DFT results

Q: What does DFT-LDA give for ScGe2SbTe5 (P3m1) (-0.75% biaxial strain in the (0001) plane)?
A: The m$_h$* (harmonic average over directions) is 0.125 mₑ.

Q: What does DFT (PBEsol) give for ordered In0.6Al0.2Ga0.2P (No. 8)?
A: The m$_h$* (harmonic average over directions) is 0.193 mₑ.

Task: estimate the rev-vdW-DF2 result for tetragonal HgBr (I4/mmm, tetragonal) (under uniaxial strain of +1.6% in the [100] direction).
Answer: m$_h$* (harmonic average over directions) 0.653 mₑ, energy relative to the unstrained structure 0.077 meV/atom and uniaxial normal stress (compression negative) 0.056 GPa

Q: What does WC give for InS (C2/m)?
A: The m$_h$* (harmonic average over directions) is 0.289 mₑ.

Q: What does DFT (PBEsol) give for rhombohedral TiSi$_3$O$_8$ (R$\bar{3}$m, rhombohedral) (biaxial ε$_∥$ = -2.25%, (11$\bar{2}$0) plane)?
A: The m$_h$* (harmonic average over directions) is 1.477 mₑ and the average in-plane stress (tensile positive) is -4.217 GPa.

Q: What does DFT (PBEsol) give for monoclinic Al$_4$P$_3$As (Pm, monoclinic) (remark: doubtful)?
A: The m$_h$* (harmonic average over directions) is 0.330 mₑ.

Q: What does DFT (PBE) give for InAgCs$_2$Cl$_6$ double perovskite (Fm$\bar{3}$m, cubic) (biaxial ε$_∥$ = +4.5%, (001) plane)?
A: The m$_h$* (harmonic average over directions) is 0.928 mₑ, the energy relative to the unstrained structure is 6.558 meV/atom and the average in-plane stress (tensile positive) is 0.657 GPa.

Q: What does PBEsol+D3 give for LiO3Cl (P21/m) (remark: doubtful: it relaxed to a cell whose proportions differ from the given one's by over 8%)?
A: The m$_h$* (harmonic average over directions) is 1.775 mₑ.

Q: What does DFT (PBE) give for monoclinic Y$_2$O$_3$ (P2$_1$/m, monoclinic) (+1.5% biaxial strain parallel to (010), zero out-of-plane strain)?
A: The m$_h$* (harmonic average over directions) is 1.224 mₑ.

Task: estimate the PBE+D3(BJ) result for Ga8Te2Se5S (P3m1) (-1.5% uniaxial strain along [11-20]) (remark: doubtful: the gap is so narrow that the bands may be inverted).
Answer: m$_h$* (harmonic average over directions) 0.264 mₑ

Task: estimate the DFT (PBEsol) result for rhombohedral Al$_2$InScO$_6$ (R3, rhombohedral) (remark: doubtful).
Answer: m$_h$* (harmonic average over directions) 4.956 mₑ

Q: What does DFT (PBE) give for tetragonal Al$_2$ScInN$_4$ (P$\bar{4}$2m, tetragonal) (remark: doubtful)?
A: The m$_h$* (harmonic average over directions) is 1.792 mₑ.

Task: estimate the DFT (r2SCAN) result for cubic PbTiO3 (Pm-3m) (at 4 GPa).
Answer: m$_h$* (harmonic average over directions) 0.441 mₑ

Task: estimate the GLLB-SC result for a freestanding sheet of Bi$_4$S$_3$Te$_3$ (in-plane ε$_{xx}$ = ε$_{yy}$ = +0.8%).
Answer: m$_h$* (harmonic average over directions) 0.291 mₑ

Task: estimate the r²SCAN+D3(BJ) result for monoclinic Al$_2$InSc$_3$N$_6$ (Cm, monoclinic) (+1.5% biaxial strain parallel to (001), zero out-of-plane strain) (remark: doubtful).
Answer: m$_h$* (harmonic average over directions) 0.659 mₑ

Q: What does DFT (PBE) give for Ca2PbP2 (P-4m2) (remark: doubtful: the gap is so narrow that the bands may be inverted)?
A: The m$_h$* (harmonic average over directions) is 0.387 mₑ.

Q: What does revTPSS give for Cd4Mg2S3Se3 (P3m1)?
A: The m$_h$* (harmonic average over directions) is 0.446 mₑ.

Q: What does DFT (PBEsol) give for trigonal Zn$_2$HgCd$_3$Te$_6$ (P3m1, trigonal) (external pressure of 6 GPa)?
A: The m$_h$* (harmonic average over directions) is 0.152 mₑ.

Q: What does PBE+SOC give for a freestanding sheet of Ga$_2$SeS (remark: doubtful)?
A: The m$_h$* (harmonic average over directions) is 3.368 mₑ.

Task: estimate the optB88-vdW result for monoclinic HfSSe (C2/m, monoclinic) (+1.5% [010]/[001] shear strain).
Answer: m$_h$* (harmonic average over directions) 0.330 mₑ, energy relative to the unstrained structure 0.925 meV/atom and stress in shear 0.830 GPa

Task: estimate the PBE+D3(BJ) result for orthorhombic ZnMg$_3$O$_4$ (Cmmm, orthorhombic) (remark: doubtful).
Answer: m$_h$* (harmonic average over directions) 1.524 mₑ

Q: What does DFT (r2SCAN) give for rhombohedral RbLaS2 (R-3m) (uniaxial [0001] strain of -1.6%)?
A: The m$_h$* (harmonic average over directions) is 0.731 mₑ.

Q: What does DFT (PBE) give for PbSrHf2O6 (P4/mmm) (remark: doubtful)?
A: The m$_h$* (harmonic average over directions) is 1.496 mₑ.

Q: What does DFT (PBEsol) give for cubic Li$_3$Sb (biaxial ε$_∥$ = +2.4%, (111) plane)?
A: The m$_h$* (harmonic average over directions) is 0.281 mₑ, the energy relative to the unstrained structure is 5.583 meV/atom and the average in-plane stress (tensile positive) is 2.182 GPa.